Computed values

Crystal & Case & Method & Remark & Mo 3d5/2 BE (vs. EF, one-point calibration to experiment) [eV] & Mo 3d5/2 binding energy shift relative to the substrate peak [eV] \\
\hline
bare Mo(110) & surface Mo atom (bonded to H and 10 Mo; level with the adsorbate-free surface's top heavy atom; one of 3 alike) beside the adsorbed product of the step NH2* → NH* + H* (earlier: NH2 is adsorbed alone), coverage 0.89 per nm² & PBEsol ΔSCF on r2SCAN+rVV10 geometries & the product may have lower forms & 227.72 & -0.18 \\